Simulation summary

- Hg1 Ta3 (Pm-3n): vdW-DF-cx B0 200 GPa